Calculations on a vacancy on O's site in monoclinic zirconia (space group P21/c, monoclinic) (threefold-coordinated O site, +2 charge state, free-carrier scattering neglected, defect concentration 1×10²⁰ cm⁻³, T = 300 K, RTA) with HSE06 (partly with r2SCAN force constants) + T-matrix and Boltzmann transport (remark: the same calculation in r2SCAN missed its lab check on dopants that give free carriers; the defect's scattering is probably a little low; the host's anharmonic force constants fit less well than usual; a lower structure may have been missed; this charge state may not be the stable one) yield a phonon mean free path (below which 50% of the heat is carried) of 24 nm.

With r2SCAN+rVV10, we obtain for the reaction Sn-O + CH3OH → Sn-OCH3 + H-O of one molecule with one Sn-O bond in amorphous SnO2 (at one 2.09 Å bond picked for a low product, with the attacked Sn bonded to 6 O, and the leaving O to 3 Sn at angles of 106° and 124° to the bond, in the product) (remark: a learned potential made the glass; other bonds change too) a distance from the attacked Sn to the leaving O of 3.42 Å, a distance from the attacked Sn to the molecule's O of 2.10 Å, a distance from the molecule's O to the transferred H of 3.08 Å and a distance from the leaving O to the transferred H of 1.09 Å.

Calculations on one O atom on free-standing monolayer h-BN with a 21.8° tilt boundary of pentagons and heptagons, with B-B bonds (the relaxed defect's two sides differ, and one is called the upper) with RPBE-D3(0) on r2SCAN+rVV10 geometries (remark: r2SCAN+rVV10 missed the one such barrier measured; bonds of the sheet break open; partly strain, at r2SCAN+rVV10's lattice constant) yield an energy relative to the free atom (at the transition state for passing through) of -4.46 eV, an energy relative to ½ O2 (at the transition state for passing through) of -1.57 eV and an energy relative to an adatom on the pristine sheet (at the transition state for passing through) of -2.85 eV.

Calculations on an O atom (bonded to 3 In and 1 Ga; 2.65 Å from the defect) at an O vacancy with one H 2.6 Å away (charge -1; as H on metal; the missing O was bonded to 3 In and 1 Zn; the metals nearest to the vacant site are Ga at 1.7 Å, In at 1.7 Å, In at 2.5 Å, In at 2.9 Å and Zn at 3.2 Å) in amorphous InGaZnO_x (In/Ga/Zn molar ratio 4/1/1) with HSE06 on r2SCAN geometries (remark: such values missed their lab check; a learned potential made the glass; metals trap two of the electrons, and in HSE06 such forms are almost never as stable as charge +1) yield a quadrupole coupling C_Q of ¹⁷O of 2.55 MHz.

Calculations on a lone H ad-atom on Al(110) with transition-state theory on r2SCAN+rVV10 (remark: this method missed its lab check on barriers) yield a rate per path of hopping in the second easiest direction (25 °C) of 1.9e+06 s⁻¹, a rate per path of hopping in the second easiest direction (100 °C) of 4.1e+07 s⁻¹, a rate per path of hopping in the second easiest direction (250 °C) of 1.4e+09 s⁻¹ and a rate per path of hopping in the second easiest direction (400 °C) of 9.8e+09 s⁻¹.

With HSE06 hybrid DFT, we obtain for interstitial oxygen in amorphous InGaZnO4 (at a site where it rests at charge 0 as a peroxide ion, with O bonded to Ga at 2.05 Å, and O bonded to In at 2.15 Å, In at 2.21 Å, In at 2.65 Å) (remark: a learned potential made the glass; not checked against measurements, and a related check on crystals missed; a single hole may be bound too weakly; one site in one model; includes a lasting rearrangement of the glass) a transition level below conduction band (-1/-2) of 1.13 eV and a transition level above valence band (-1/-2) of 1.35 eV.

Calculations on O interstitial near the SiO2–Si(111) interface (interface 2, 5.6 Å deep in a-SiO2, charge 0 with 2 Si neighbours, charge -2 with 2 Si neighbours, Fermi energy at the silicon valence-band top, O2-molecule reservoir) with HSE06 hybrid DFT (remark: one site in one model; the defect moves or rebonds away from this site; its depth differs with its charge; not checked against measurements) yield a formation energy (charge -2) of 1.60 eV.

Calculations on Lu-doped polar orthorhombic HfO2 (Pca2₁) with Lu on 6.25% of cation sites and charge-compensating vacancies on 1.56% of O sites ((001) film with ε_xx = ε_yy = +2% in the film plane, one quasirandom Hf30Lu2O63 supercell, monodomain, index 1 for the long axis, index 3 for the polarization direction relative to fluorite) with r2SCAN+rVV10 (remark: not checked against measurements) yield a piezoelectric constant e33 of -1.89 C/m², a piezoelectric constant e31 of -2.62 C/m², a piezoelectric constant e32 of -1.65 C/m², a piezoelectric constant e15 of -0.51 C/m² and a piezoelectric constant e24 of 0.42 C/m².

Calculations on gaseous MeCpH (name: 1-methylcyclopentadiene) with G0W0@ωB97X-D3(BJ)//ωB97X-D3(BJ) (remark: not checked against measurements) yield a binding energy of occupied level 13 (counted from the highest, with levels of like energy grouped) of 21.5 eV, a binding energy of occupied level 14 (counted from the highest, with levels of like energy grouped) of 22.4 eV, a binding energy of occupied level 15 (counted from the highest, with levels of like energy grouped) of 23.8 eV and a binding energy of occupied level 16 (counted from the highest, with levels of like energy grouped) of 26.5 eV.

With r2SCAN meta-GGA, we obtain for Ni replacing Mo in AlMo3 (space group Pm-3n, cubic) (chemical-potential range limited by precipitation of the pure elements or by vacancies forming spontaneously, without other compounds as competing phases) (remark: not checked against measurements) a solution energy (Mo-rich, Ni from bulk Ni) of 1.25 eV and a solution energy (Al-rich, Ni from bulk Ni) of 0.91 eV.

Calculations on an ordered monolayer of the thiol C4H10S (R-SH → RS* + H*, R = butyl, H* on a surface anion) on pristine (10-10) face of GaN (molecular coverage 2.43 nm⁻², 2 per periodic cell) with optB88-vdW on rev-vdW-DF2 geometries (remark: not checked against measurements) yield a reaction energy per molecule (from the uncoated surface and the gas, negative if favourable) of -3.19 eV.

Calculations on perovskite BaZrO3 with 1 Mg for Zr and 2 Nb for Zr in 8 formula units (lowest arrangement found, stress-free, space group P4/m, pseudocubic axes a ≤ b ≤ c) with r2SCAN+rVV10 (remark: not checked against measurements; its symmetry isn't settled) yield a lattice constant a of 4.144 Å, a lattice constant b of 4.161 Å, a lattice constant c of 4.161 Å, a volume per formula unit of 71.75 Å³ and a mean bond angle at the anions that join octahedra of 179.8 degrees.

With r2SCAN meta-GGA, we obtain for an O atom (bonded to 2 Ga and 1 Zn; 2.93 Å from the defect) at an O vacancy holding one H (charge -1; as H on metal; the missing O was bonded to 2 Ga and 1 Zn; nearest metals Ga at 1.5 Å, Ga at 1.6 Å, Zn at 2.0 Å, Ga at 3.5 Å and Zn at 3.5 Å) in amorphous In-Ga-Zn oxide (In:Ga:Zn = 1:3:2) (remark: not checked against measurements; a learned potential made the glass; metals trap two of the electrons, and in HSE06 such forms are almost never as stable as charge +1; without the cell's charged background, about 0.2 eV higher per unit of positive charge; with the core hole its sign may differ) an initial-state O 1s binding-energy shift (relative to its element's mean in the defect-free film) of -0.26 eV and an initial-state O 1s binding-energy shift (relative to the same atom without the defect) of -0.01 eV.

Calculations on one impact of a neutral 50 eV Ar atom on Br-terminated Si(100)-(2×1) (one Br per dimer atom) (incident at 30° from the normal, on a line that passes 1.73 Å from Br 2.1 Å above the top and 1.54 Å from Si 1.2 Å below the top, slab at 0 K) with r2SCAN molecular dynamics (remark: the slab is thin for this impact; one trajectory, not a mean) yield a greatest depth of the Ar (below the host's highest atom, negative above it) of 4.78 Å.

Calculations on a single Fe atom adsorbed on a suspended 2H-MoSe2 monolayer with r2SCAN+rVV10 (remark: the same atoms are lower as another defect; such values missed their lab check) yield a transition level above valence band (0/-1) of 1.85 eV, a transition level below conduction band (0/-1) of -0.28 eV and a transition level relative to the vacuum level (0/-1) of -3.73 eV.

With HSE06 hybrid DFT, we obtain for Sb replacing Hf in hafnium silicate (space group I41/amd, tetragonal) (charge 0, spin 1/2, about D2d symmetry, nucleus: Sb with 8 O at 2.15 to 2.32 Å, part of the defect and with the most spin) (remark: this charge is never the stable one; the isotropic part lacks core polarization) an isotropic ¹²¹Sb hyperfine coupling a of 21333 MHz and an axial ¹²¹Sb hyperfine coupling b (A∥ = a + 2b) of 6.17 MHz.

With optB88-vdW//rev-vdW-DF2, we obtain for SiHCl3* → SiCl3* + H* on Ni/Si-terminated NiSi(111) with 8.6 preadsorbed CO per nm² (supercell area of 1.16 nm²) (remark: the same calculation in rev-vdW-DF2 missed its lab check on clean surfaces' barriers; the surface itself rearranges) an activation barrier from the adsorbed reactant of 2.01 eV, an energy of the transition state relative to the gas-phase reactant of 1.46 eV and an energy of the transition state less that on the clean surface, both relative to the gas of 1.60 eV.

With LAK on r2SCAN geometries, we obtain for an O atom (bonded to 1 In and 3 Zn; 3.82 Å from the defect) at interstitial H (charge +1; as a hydroxyl; nearest metals Zn at 2.4 Å, In at 2.5 Å, In at 2.6 Å, In at 2.7 Å and In at 3.0 Å) in amorphous In-Ga-Zn oxide (In:Ga:Zn = 5:1:6) (remark: such values missed their lab check; a learned potential made the glass; the structure isn't a minimum in HSE06) a quadrupole coupling C_Q of ¹⁷O of 2.33 MHz.

Calculations on an In atom (bonded to 5 O; 2.86 Å from the defect) at interstitial H (charge -1; as H on metal; nearest metals In at 1.8 Å, Zn at 2.7 Å, In at 2.9 Å, In at 3.3 Å and Ga at 3.3 Å) in amorphous InGaZnO_x (In/Ga/Zn molar ratio 10/1/1) with r2SCAN meta-GGA (remark: not checked against measurements; a learned potential made the glass; the structure isn't a minimum in HSE06; usually not the lowest form at this charge; without the cell's charged background, about 0.2 eV higher per unit of positive charge; with the core hole its sign may differ) yield an initial-state In 1s binding-energy shift (relative to its element's mean in the defect-free film) of -0.33 eV and an initial-state In 1s binding-energy shift (relative to the same atom without the defect) of -0.01 eV.

Calculations on an O atom (bonded to 1 H at 0.97 Å, 1 Si at 1.69 Å and 1 In at 2.25 Å; bonded to the added H; 0.8 Å into the amorphous SiO2 from the interface) at N on O's site with added H (charge +5; spin moment 1 μB; 0.9 Å into the amorphous InGaZnO4 from the interface) in a stack of bilayer model 2 of a-SiO2 on top of a-InGaZnO4 with HSE06 ΔSCF (remark: atoms' shifts narrowly missed their lab check; one small model of the interface; the mean of any spin-split line; includes a wider rearrangement of the stack; an unsure alignment; atoms move off their sites) yield a core-level O 1s binding-energy shift (relative to the same atom without the defect) of 3.39 eV.

With r2SCAN meta-GGA, we obtain for the 10 O atoms (those within 4 Å of the defect) at an O vacancy (charge 0; the missing O was bonded to 1 Ga and 3 Zn; nearest metals Zn at 1.4 Å, Ga at 1.7 Å, Zn at 2.5 Å, Zn at 2.7 Å and Zn at 2.8 Å) in amorphous Ga-Zn-O with Ga:Zn = 1:2 (remark: not checked against measurements; a learned potential made the glass) a mean initial-state O 1s binding-energy shift (relative to the same atoms without the defect) of 0.03 eV.

With rev-vdW-DF2, we obtain for an ordered monolayer of the carboxylic acid C9H18O2 (R-COOH → RCOO* + ½ H2, R = octyl) on bare Ru(10-10) surface (molecular coverage 4.36 nm⁻², 1 per periodic cell) a number of gauche bonds in the tails of 0 per cell, a mean number of bonds to the surface of 2 per molecule and a mean bond length from the molecule's O to the surface's Ru of 2.06 Å.

Calculations on HCHO* → CH2* + O* on Rh(111) with 2.5 Me-amd per nm² (1.57 nm² cell, Me-amd: N,N'-dimethylacetamidinate) with RPBE//rev-vdW-DF2 (remark: the clean surface's cell may differ in width) yield an energy of the transition state less that on the clean surface, both relative to the gas of 0.19 eV.

With HSE06+D3(BJ)//r2SCAN+rVV10, we obtain for an adsorbed Sn monomer on the clean (0001) surface of beta-Si3N4 (unreacted adsorbed state) (remark: the same calculation in r2SCAN+rVV10 missed its lab check; the surface is metastable, as it has a lower form) a binding energy against the free atom (positive if bound) of 4.14 eV.